Simulation summary

We ran r2SCAN ΔSCF on S on As's site next to Sn on Ga's site in zinc-blende GaAs (F-43m) (charge 0, atom: Sn with 3 As at 2.68 to 2.69 Å and 1 S at 3.13 Å, part of the defect) (remark: such values missed their lab check, which had only other elements; one k-point can split like atoms by about 0.3 eV) and found that its Sn 3d BE shift referenced to the tin-on-gallium defect with charge +1 is -1.33 eV, its initial-state term of ΔE_B(Sn 3d) (reference: Sn on the Ga site, defect charge +1) is -1.40 eV and its final-state relaxation contribution to the Sn 3d BE shift (reference: Sn on the Ga sublattice at charge +1) is 0.07 eV.